Computed values

compound, system, theory, remark, E(+2/+1) − E_V in terms of the 4H-SiC valence band edge [eV], "+2/+1 charge-transition level with respect to the 4H-SiC CBM, positive below it [eV]", +2/+1 trap level above the valence band edge of amorphous SiO₂ [eV], conduction band minimum of amorphous SiO₂ minus the (+2/+1) charge transition level [eV], E(0/-1) − E_V in terms of the 4H-SiC valence band edge [eV], "0/-1 charge-transition level with respect to the 4H-SiC CBM, positive below it [eV]"
C_Si near the nitrided SiO₂/4H-SiC(112̄0) heterointerface, "0.9 Å into the 4H-SiC from interface 1, at a site bonded to 1 C + 2 N + 1 O", HSE06, one site in one model; one charge is only metastable; this method missed its lab check, -0.43, 3.56, 2.11, 5.37, 3.42, -0.28